* WMoCr2C2 in Pm: LDA V/N 11 Å³/atom
* VWFe₄ in No. 216: PBEsol c44 132.2 GPa, largest atomic spin magnetic moment 0.866 Bohr magnetons, ν_H 0.297, polycrystalline longitudinal sound velocity 6.245 km s⁻¹, polycrystalline shear wave velocity 3.354 km s⁻¹, elastic Debye temperature θ_D 494.2 K
* VAu4 in C2/m: HSE06 (remark: doubtful: it includes the strain energy of another functional's geometry) formation energy -0.2 eV/atom
* XeF₄ in No. 87, at a pressure of 4 GPa: rVV10 lowest zone-center optical phonon frequency (negative if imaginary) 172.9 cm-1
* C₅H₆N₂O₅ in No. 2, at a pressure of 4 GPa: evGW0@r2SCAN calculated band-gap energy 5.0 eV
* Cs₂IrF₆ in No. 225: r2SCAN formation energy -2.4 eV/atom
* HfTa₃Nb₄ in No. 139: PBEsol V/N 18 Å³/atom
* Ni8As2P in C2/m, +1.6% biaxial strain in the (001) plane, other dimensions held: SOGGA DOS near E_F (about ±0.4 eV) 0.617 states/eV per atom
* CeGa in No. 63, under biaxial strain of +2% in the (001) plane: PBEsol V/N 25 Å³/atom
* Y₂Zn₁₇ in No. 166, under biaxial strain of -1.2% in the (0001) plane: LDA calculated band-gap energy 0.0 eV
* PbMn₂F₆ in No. 162: PBEsol formation energy -2.3 eV/atom
* SnS₂, two-dimensional structure, biaxial in-plane strain ε = +2%: r2SCAN calculated minimum direct band gap 2.186 eV